Mo(CH<sub>2</sub>CHCH<sub>2</sub>)(ads) → Mo(CH<sub>2</sub>CHCH)(ads) + H(ads) on the Mo(110) surface; RPBE//rev-vdW-DF2; forward activation barrier from the adsorbed reactant 0.86 eV
RuH(PF<sub>3</sub>)<sub>2</sub>(ads) → Ru(PF<sub>3</sub>)<sub>2</sub>(ads) + H(ads) on the Ru(0001) surface; optB88-vdW//rev-vdW-DF2 (remark: the same calculation in rev-vdW-DF2 missed its lab check; a bond is so stretched that an adsorbate may be little more than its pieces; a ligand is bound by another atom than usual); forward activation barrier from the adsorbed reactant 0.28 eV
SiI<sub>2</sub>OC(CH<sub>3</sub>)(CHC(CH<sub>3</sub>)(O))* → acac* + SiI<sub>2</sub>* on the Si-terminated NiSi<sub>2</sub>(111) surface, acac: acetylacetonate; rev-vdW-DF2 (remark: this method missed its lab check; a reactant or product has no intact minimum; further bonds break past the saddle); forward activation barrier from the adsorbed reactant 1.37 eV
reaction (Cp)* → cyclo[CCHCHCHCH]* + H* on Si-terminated C54-TiSi2(111); rev-vdW-DF2 (remark: this method missed its lab check; the surface itself rearranges); forward activation barrier from the adsorbed reactant 1.07 eV
the reaction CH3N* → CH3* + N* on Rh(111); rev-vdW-DF2 (remark: this method missed its lab check); forward activation barrier from the adsorbed reactant 1.60 eV
elementary step Co(cyclo[CCHCHCHCH])(ads) → Co(ads) + cyclo[CCHCHCHCH](ads) on the Co(0001) surface; rev-vdW-DF2 (remark: this method missed its lab check; the saddle has no imaginary mode on a rigid slab); forward activation barrier from the adsorbed reactant 0.76 eV
the reaction CH3CCH* → CH3CC* + H* on Si-terminated hexagonal MoSi2(10-11); r2SCAN+rVV10//rev-vdW-DF2 (remark: the same calculation in rev-vdW-DF2 missed its lab check; a much lower path may exist); forward activation barrier from the adsorbed reactant 1.66 eV; E<sub>a</sub>,app (from the gas-phase reactant) -1.19 eV
MoO<sub>2</sub>(NH)*-to-MoO(OH)N* conversion on Mo/N-terminated beta-Mo<sub>2</sub>N(001); r2SCAN+rVV10//rev-vdW-DF2 (remark: the same calculation in rev-vdW-DF2 missed its lab check); forward activation barrier from the adsorbed reactant 1.83 eV
the reaction CCHCHCHC* → CHCHCHC* + C* on Ir(111); RPBE//rev-vdW-DF2; forward activation barrier from the adsorbed reactant 1.72 eV
dissociation of cyclo[CH<sub>2</sub>CH<sub>2</sub>CH<sub>2</sub>CH<sub>2</sub>CH]* into cyclo[CH<sub>2</sub>CH<sub>2</sub>CH<sub>2</sub>CHCH]* and H* on the Si-terminated PtSi(011) surface (axes b < a < c); r2SCAN+rVV10//rev-vdW-DF2 (remark: the same calculation in rev-vdW-DF2 missed its lab check); forward activation barrier from the adsorbed reactant 1.23 eV
reaction CH<sub>2</sub>CH(O)CH<sub>2</sub>NC(a) → CH<sub>2</sub>CHCH<sub>2</sub>NC(a) + O(a) on δ-Ni<sub>2</sub>Si(100), Ni termination, b < a < c axis convention; RPBE//rev-vdW-DF2; forward activation barrier from the adsorbed reactant 0.54 eV
H atom transfer from adsorbed HCHO to the Si-terminated (112) surface of tetragonal WSi<sub>2</sub>, leaving HCO*; RPBE//rev-vdW-DF2; forward activation barrier from the adsorbed reactant 1.26 eV; E<sub>a</sub>,app (from the gas-phase reactant) -0.01 eV
Al(CH<sub>3</sub>)Cl(ads) → AlCl(ads) + CH<sub>3</sub>(ads) on Al<sub>3</sub>Ti(110) with Al termination; RPBE//rev-vdW-DF2; forward activation barrier from the adsorbed reactant 0.45 eV
reaction Zn(dmap)* → Zn* + dmap* on Ni(111), dmap: 1-dimethylamino-2-propoxide; r2SCAN+rVV10//rev-vdW-DF2 (remark: the same calculation in rev-vdW-DF2 missed its lab check); forward activation barrier from the adsorbed reactant 0.70 eV
CH<sub>3</sub>NH* decomposition to CH<sub>3</sub>* + NH* on an Si-terminated MnP-type RhSi(011) slab with axes labelled so that b < a < c; RPBE//rev-vdW-DF2; forward activation barrier from the adsorbed reactant 2.97 eV
reaction Cu(dmap)2* → Cu(CH3N(CH3)CH2C(CH3)O)(dmap)* + H* on Al-terminated θ-CuAl2(001) precovered with 5.5 CH3 per nm², 1.83 nm² cell, dmap: 1-dimethylamino-2-propoxide; r2SCAN+rVV10//rev-vdW-DF2 (remark: the same calculation in rev-vdW-DF2 missed its lab check on clean surfaces' barriers; the surface itself rearranges; the layer rearranges into a higher form than its reference, and a lower one may exist); forward activation barrier from the adsorbed reactant 1.87 eV; E<sub>a</sub>,app (from the gas-phase reactant) -1.93 eV
the reaction SiFI2* → SiI2* + F* on Si-terminated NbSi2(10-12); rev-vdW-DF2 (remark: this method missed its lab check); forward activation barrier from the adsorbed reactant 0.59 eV
the reaction CH3CH(CH2)OH* → CH3C(CH2)OH* + H* on Cu(111); optB88-vdW//rev-vdW-DF2 (remark: the same calculation in rev-vdW-DF2 missed its lab check); forward activation barrier from the adsorbed reactant 0.91 eV
bond-breaking step that turns adsorbed RhI<sub>2</sub> into adsorbed RhI plus iodine adatom on Al/Rh-terminated RhAl(110); rev-vdW-DF2 (remark: this method missed its lab check); forward activation barrier from the adsorbed reactant 0.55 eV
elementary step CCCC_ad → 2 C2_ad on Al-terminated RuAl(100); r2SCAN+rVV10//rev-vdW-DF2 (remark: the same calculation in rev-vdW-DF2 missed its lab check); forward activation barrier from the adsorbed reactant 0.36 eV
reaction (Cp)* → cyclo[CCHCHCHCH]* + H* on Al/Ni-terminated NiAl(110) precovered with 12.8 Al per nm², surface cell area 0.94 nm²; r2SCAN+rVV10//rev-vdW-DF2 (remark: the same calculation in rev-vdW-DF2 missed its lab check on clean surfaces' barriers; the surface itself rearranges); forward activation barrier from the adsorbed reactant 1.72 eV
C<sub>2</sub>H<sub>2</sub>* decomposition to 2 CH* over silicon-terminated TiSi(210) (axis convention b < c < a); RPBE//rev-vdW-DF2; forward activation barrier from the adsorbed reactant 1.37 eV; E<sub>a</sub>,app (from the gas-phase reactant) -0.42 eV
the reaction NH2* → NH* + H* on Al/Co-terminated CoAl(110); RPBE//rev-vdW-DF2; forward activation barrier from the adsorbed reactant 0.65 eV